First-principles data

When Ba4Hg2BiAsSb2 (Pm) is calculated with PBEsol, the Debye temperature ΘD from the average sound velocity is 136.8 K. When RuNiMgGa (F-43m) is calculated with PBEsol, the Debye temperature ΘD from the average sound velocity is 442.0 K. We ran PBEsol on Ti2GaN (R-3m) and found that its Debye temperature ΘD from the average sound velocity is 592.9 K. We ran PET-OMat-S (machine-learned potential) on V4Ir6AlIn (I4/mmm) and found that its Debye temperature ΘD from the average sound velocity is 363.4 K.